Simulation summary

## amorphous Si3N4 with 4.3 NH2 and 4.3 NH per nm² versus amorphous SiO2 with 4.1 OH per nm², initial uptake of HfCl4 after the inhibitor acetic acid (100 Pa; a layer with a one-molecule gap in each cell wherever it stays), precursor at 10 Pa
transition-state theory on optB88-vdW//r2SCAN+rVV10 (no better than guessing on published processes) results
remark: r2SCAN+rVV10 missed its lab check on sticking probabilities; first steps on ideal surfaces, not a film's selectivity; one patch of a glass that a learned potential made; the slab has a lower form; this approach missed its lab check on selectivity; uptake on Si3N4 may be too high; uptake on SiO2 may be too low
log10(R_Si3N4/R_SiO2) for uptake at 150 °C: 0.0